Calculated properties

| crystal | symmetry | system | method | remark | result |
|---|---|---|---|---|---|
| monoclinic ZrO2 | - | pair made of an O-site vacancy and a Mg atom occupying a Zr lattice site (V_O–Mg_Zr), charge +1, spin 1/2, on the O site with 3 Zr at a mean 2.09 Å, about C1 symmetry, nucleus: Zr with 7 O at 2.09 to 2.34 Å, 3.9 Å from the atom with the most spin | DD-PBE0 on HSE06 geometries | this charge is never the stable one; the isotropic part lacks core polarization | axial ⁹¹Zr hyperfine coupling b (A∥ = a + 2b) 0.09 MHz |
| Ge | - | pair made of a lattice vacancy and a S substitutional (V_Ge–S_Ge), net spin 0 μB at charge 0 and 1 μB at charge -1 | DD-r2SCAN | the spin is unsure; depends on the cell's size | transition level above valence band (0/-1) 0.22 eV; transition level below conduction band (0/-1) 0.48 eV |
| β-Si3N4 | - | pair made of a N-site vacancy and a Hf atom occupying a Si lattice site (V_N–Hf_Si), charge -1, on the N site with 3 Si at 1.73 Å, atom: N with 2 Si at 1.68 to 1.69 Å and 1 Hf at 2.05 Å, 2.1 Å from the defect | HSE06 ΔSCF on r2SCAN geometries | such values missed their lab check | core-level N 1s binding-energy shift (relative to the same site in the perfect crystal) -1.50 eV; core-level N 1s binding-energy shift (relative to the mean over N's sites in the perfect crystal) -1.40 eV |
| amorphous In-Ga-Zn oxide (In:Ga:Zn = 5:1:6) | - | O atom (neighbours Ga at 1.85 Å (which has 4 O), Zn at 1.97 Å (4 O), Zn at 2.10 Å (4 O), In at 2.24 Å (6 O); 3.59 Å from the defect) at an O vacancy (charge 0; the missing O was bonded to 2 In and 2 Zn; nearest metals In at 1.8 Å, In at 1.9 Å, Zn at 2.0 Å, Zn at 2.6 Å and Ga at 3.7 Å) | r²SCAN | not checked against measurements; a learned potential made the glass; with the core hole its sign may differ | initial-state O 1s binding-energy shift (relative to its element's mean in the defect-free film) 0.59 eV; initial-state O 1s binding-energy shift (relative to the same atom without the defect) 0.58 eV |
| Si(100)-(2×1), with one F on each dimer atom | - | S atom (in F4S, which has no bond to the surface; bonded to 4 F) of reacted SF6 (split into F4S (with no bond to the surface) and 2 × F (on Si)), coverage 0.85 per nm² | HSE06 ΔSCF on r2SCAN+rVV10 geometries | not checked against measurements; other products may be lower; less sure, as electrons probably drifted into a level that the hole pulls down; a charge-transfer final state, so the main line may lie higher | core-level S 2p3/2 binding-energy shift (relative to S bonded to 6 F in gaseous SF6) -4.27 eV |
| a-InGaZnO (In:Ga:Zn = 2:1:3) | - | O atom (neighbours Zn at 1.89 Å (which has 4 O), Zn at 1.96 Å (5 O), Zn at 2.09 Å (5 O), In at 2.12 Å (4 O); 2.89 Å from the defect) at interstitial H (charge -1; as H on metal; nearest metals In at 1.8 Å, Zn at 2.4 Å, Zn at 2.5 Å, In at 2.8 Å and Zn at 3.0 Å) | HSE06 on r2SCAN geometries | such values missed their lab check; a learned potential made the glass; usually not the lowest form at this charge | quadrupole coupling C_Q of ¹⁷O 1.51 MHz; field-gradient asymmetry η 0.70 |
| a-InGaZnO4 (low density, 5.53 g/cc) | - | O atom (bonded to 2 Ga and 1 Zn; 3.20 Å from the defect) at an O vacancy with one H 2.5 Å away (charge -1; as H on metal; the missing O was bonded to 4 In; the metals nearest to the vacant site are In at 1.9 Å, In at 2.0 Å, In at 2.5 Å, In at 2.7 Å and Ga at 3.6 Å) | r²SCAN | not checked against measurements; a learned potential made the glass; metals trap two of the electrons, and in HSE06 such forms are almost never as stable as charge +1; includes a lasting rearrangement of the glass; without the cell's charged background, about 0.2 eV higher per unit of positive charge; with the core hole its sign may differ | initial-state O 1s binding-energy shift (relative to its element's mean in the defect-free film) 0.30 eV; initial-state O 1s binding-energy shift (relative to the same atom without the defect) -0.11 eV |
| ZrCl4 adsorbed on the Pt(111)(2×2)-O surface with O in fcc hollows at 1/4 ML | - | coverage 0.94 per nm², intact | rev-vdW-DF2 | not checked against measurements; a bond of the surface opens | adsorption energy (negative if bound) -1.81 eV |
| magnesium oxide (MgO) | - | Ge atom occupying a Mg lattice site (Ge_Mg), net spin 1 μB at charge +1 and 0 μB at charge 0 | HISS | one charge is never the lowest (negative U); such values missed their lab check | relaxation energy (charge +1, from the geometry of charge 0) 1.65 eV; Huang Rhys factor (charge +1, from the geometry of charge 0) 24; effective phonon energy (charge +1, along the +1/0 configuration coordinate) 64 meV; relaxation energy (charge 0, from the geometry of charge +1) 1.83 eV; Huang Rhys factor (charge 0, from the geometry of charge +1) 26; effective phonon energy (charge 0, along the +1/0 configuration coordinate) 65 meV |
| unpassivated Al(111) surface | - | reaction TiCl4 → TiCl3* + Cl* (dissociative adsorption), 1.10 nm² cell | RPBE//r2SCAN+rVV10 | r2SCAN+rVV10 missed its lab check on barriers; a structure isn't fully relaxed | activation barrier (from the adsorbed state) 0.15 eV; transition-state energy (relative to the separated reactants) 0.24 eV; reverse barrier 0.13 eV; overall barrier (largest rise from any state to a later one) 0.24 eV |
| aqueous conversion of [Mo(C4H3O6)(OH)(H2O)2] (octahedral, triplet, ligand bound by 1 alcohol O and 2 carboxyl O, protonated at alcohol O) to [Mo(C4H4O6)(OH)2(H2O)] (octahedral, triplet, ligand bound by 1 alcohol OH and 2 carboxyl O, protonated at alcohol O and coordinated alcohol O) | - | balanced by liquid water; ligand, in any protonation state: L-tartrate | ωB97M-V/SMD//B3LYP-D4 with no outer waters | not checked against measurements | standard Gibbs energy change at 25 °C 10.9 kJ/mol |
| second intermediate in the aqueous cleavage of the Si-N bond of Si(OSiH3)(NH2)2-NHSiH3 (a cluster model of silicon oxynitride) by HO2⁻ (keeping its O-O bond) | - | 3 further explicit waters, etchant at 1 mol/L, associative path; at this point: adduct | ωB97M-V/SMD//B3LYP-D4 | - | Si-N Wiberg bond order (bond to the leaving group) 0.36; intrinsic atomic orbital charge on the central Si 1.73 e; intrinsic atomic orbital charge on the leaving N -0.97 e |
| amorphous Si40O70 (SiOₓ, x = 1.75) | - | reaction Si-Si + HCl → Si-Cl + H-Si of one molecule with one Si-Si bond, lowest found in a search over such bonds | PBE0-D3(BJ) on r2SCAN+rVV10 geometries | the same calculation in r2SCAN+rVV10 missed its lab check on reaction energies; the glass is a bond-switching model | reaction energy (from the free gas and the empty glass, negative if favourable) -0.87 eV |
| lone Zn adatom at a square-microfaceted A step on Ag(111) | - | - | r2SCAN+rVV10 | this method missed its lab check on metal adatoms | adsorption energy at the step's foot, from the free atom (negative if bound) -1.679 eV |
| Si(CH3)2(CHCH2) on the θ-CuAl2(101) surface terminated by Al and Cu | - | - | optB88-vdW//rev-vdW-DF2 | the same calculation in rev-vdW-DF2 missed its lab check | formation energy (against CH4(g), SiH4(g) and H2(g)) 2.12 eV |
| cubic intermetallic LiAl | No. 227 | pair made of a Li-site vacancy and the C interstitial (V_Li–C_i) | r²SCAN | only metastable, as the same atoms are lower as a pair; another form has nearly the same energy | relaxation volume (256-site supercell) 5.4 Å³; distance from the defect atom to the nearest Al atom 1.92 Å; distance from the C defect atom to the center of the vacant site 1.64 Å |
| cubic ordered Ga0.25Al0.75P | No. 215 | Sb atom occupying a Ga lattice site (Sb_Ga), an ordered alloy | DD-RSH-CAM | - | transition level above valence band (+2/+1) 1.32 eV; transition level below conduction band (+2/+1) 1.14 eV; transition level above valence band (+1/0) 1.72 eV; transition level below conduction band (+1/0) 0.74 eV |
| intermediate in the aqueous oxidation of the Si-Ge bond of SiH3-GeH3 (a cluster model of SiGe) by H2O2 with NH3 | - | 3 further explicit waters, etchant at 1 mol/L, its parts already together, multistep oxidation; at this point: adduct | B3LYP-D4/C-PCM | - | Si-Ge distance (bond to the leaving group) 2.418 Å; Si-O distance (new bond) 1.958 Å; angle between the new bond and the bond to the leaving group 84 degrees |
| substrate-free Hf0.5Zr0.5O2 film 6 cation layers thick, cut parallel to the (111) plane of the monoclinic P21/c crystal | - | Hf and Zr in alternate planes, bare, doped with 1 Ge for Hf per 49 Å² cell, dopants in the middle layers | r2SCAN+rVV10 | not checked against measurements | solution energy (taking up rutile GeO2 and giving off monoclinic HfO2) 1.132 eV per Ge; magnitude of the change on doping in the vacuum-level step 0.21 eV |
| clean (110)-oriented GaAs surface | - | Ti atom (bonded to 4 Cl, and to As of the surface) of intact adsorbed TiCl4, coverage 0.74 per nm² | r2SCAN on r2SCAN+rVV10 geometries | less sure, as electrons probably drifted into a level that the hole pulls down | Bader charge of Ti (with the core hole, counting its charge) 1.51 e; adsorbate's gain of Bader electrons with the core hole (which overstates the charge transfer) 0.84 |
| amorphous In-Zn mixed oxide with a molar In-to-Zn ratio of 1:2 | - | O atom (neighbours In at 2.11 Å (which has 5 O), In at 2.14 Å (6 O), In at 2.14 Å (6 O), In at 2.27 Å (5 O)), defect-free, quenched sample 2, 1 eV broadening, energy scale calibrated to ZnO's measured peak | r2SCAN with half a core hole | not checked against measurements; a learned potential made the glass | peak cross-section of the O K-edge absorption (1st of 3 peaks) 1.19 Mb; peak cross-section of the O K-edge absorption (2nd of 3 peaks) 0.98 Mb; peak cross-section of the O K-edge absorption (3rd of 3 peaks) 0.49 Mb |
| orthorhombic Si2CN4 | No. 41 | Mn interstitial (Mn_i) | r2SCAN with HSE06 band edges | a lower state may be missing | zero phonon line (hole capture at charge 0) 3.18 eV; relaxation energy (hole capture at charge 0) 1.90 eV; mean phonon energy (hole capture at charge 0) 75 meV; lower bound on the Huang Rhys factor (hole capture at charge 0) 25.3; classical barrier to nonradiative capture (hole capture at charge 0) 0.22 eV; emission width at 300 K (hole capture at charge 0) 0.94 eV |
| free-standing α-Al2O3 in the corundum structure (R-3c, (0001) slab, thickness = 7 cation layers) | - | indexed on a 4.8 × 4.8 × 13.0 Å cell, 2×2 cell, bare, doped with 2 N for O and 1 O vacancy per 78 Å² cell, dopants in the second cation layer | r2SCAN on r2SCAN+rVV10 geometries | the same calculation in r2SCAN+rVV10 missed its lab check; includes a move of the O vacancy to the surface | segregation energy from the film's middle (negative if favorable) -0.980 eV per N |
| cubic intermetallic OsAl | No. 221 | Ir diffusion by exchange with a vacancy, on Os's site, paired with a vacancy of Os, rich limits set by the pure elements or spontaneous vacancies, ignoring other compounds | RPBE on r2SCAN geometries | the same calculation in r2SCAN missed its lab check; an upper bound; diffusion in real samples may be far faster | activation energy of diffusion with equilibrium vacancies (Os-rich) 4.01 eV; activation energy of diffusion with equilibrium vacancies (Al-rich) 3.28 eV |
| bare Ru(0001) | - | band of the Ru-F stretch of F bonded to Ru and W (mixed with the skeletal bend at W bonded to five F and three Ru; one mode per cell) at the reacting site before the step WF5* → WF4* + F* (earlier: WF6 dissociates at its bond to F), 1.0 nm² cell | GGA-PBEsol | - | mean length of the stretching bonds 2.230 Å |
| cadmium-doped ZnS, hexagonal BN-like polymorph with planarity enforced, 8.33% cation-site doping | - | stress-free, one quasi-random Zn44Cd4S48 cell | LDA | not checked against measurements | lattice constant a 3.937 Å; lattice constant c 5.618 Å |
| SiO2(101) surface in the α-cristobalite phase with a silanol number of 4.9 OH/nm² (single silanols) | - | etch step (*O)3Si(CH3) + Cl(g) → (*O)3Si(CH2•) + HCl(g) (Cl• taking H), 1.63 nm² cell | HSE06-D3(BJ)//r2SCAN+rVV10 with a CCSD(T) cluster correction | not checked against measurements; without the halogen atom's spin-orbit coupling | adsorption energy before reaction (negative if bound) 0.01 eV; reaction energy (from the separated reactants to the separated products) 0.13 eV |
| amorphous GeSe2 | - | reaction Ge-Se + HCl → Ge-Cl + H-Se of one molecule with one Ge-Se bond, at one 2.38 Å bond picked as typical, with the attacked Ge bonded to 4 Se, and the leaving Se to 2 Ge at an angle of 80° to the bond | transition-state theory on r2SCAN+rVV10 | not checked against measurements; a learned potential made the glass; may be several orders of magnitude too high; the highest of 2 saddles; no tunnelling or back reaction | log10 of the rate constant in s⁻¹ (once the molecule is beside the bond, 25 °C) -8.1; log10 of the rate per bond in s⁻¹ (in equilibrium with the gas at 1 bar, 25 °C) -8.3 |
| rutile SnO2 | No. 136 | C atom occupying an O lattice site (C_O), net spin 1 μB at charge +3 and 0 μB at charge +2 | HSE06 | it has rearranged away from the named sites; the same atoms are lower as another defect; one vibration describes it poorly; such values missed their lab check | Huang Rhys factor (charge +3, from the geometry of charge +2) 44; effective phonon energy (charge +3, along the +3/+2 configuration coordinate) 49 meV; effective phonon energy (charge +2, along the +3/+2 configuration coordinate) 22 meV |
| interstitial Cl in amorphous In-Zn oxide (In:Zn = 2:1) | - | - | HISS | a learned potential made the glass; not checked against measurements; a lower hop is often missed; one hop doesn't show how mobile it is | standard deviation over sites of the lowest single-hop barrier (charge -1, Cl moves to another place) 0.88 eV |
| interfacial Pt in the Mo(110)/Si3N4(0001) coincidence interface (beta polymorph of Si3N4) | - | substituting for Mo 1.0 Å from the interface plane, one solute atom per 1.05 nm², matched at 15:2 surface cells, rotated by 19.5°, Si3N4 strained by 3.6% and 1.5% | r²SCAN | not checked against measurements; an idealized interface, with no sites tried inside the Si3N4 | segregation energy from a substitutional site in bulk Mo (negative if bound) -0.56 eV |
| 4H-SiC | - | Pd atom occupying a Si lattice site (Pd_Si), 4H polytype, charge 0, spin 1, on the hexagonal site of Si, about Cs symmetry, nucleus: C with 3 Si at 1.86 to 1.89 Å and 1 Pd at 2.03 Å, 2.03 Å from the atom with the most spin, mean of 2 alike | HSE06 | the ground state is unsure | principal ¹³C hyperfine value (smallest in size) -0.65 MHz; principal ¹³C hyperfine value (middle in size) 3.07 MHz; principal ¹³C hyperfine value (largest in size) 17.4 MHz; core-polarization part of the isotropic ¹³C hyperfine coupling -6.73 MHz |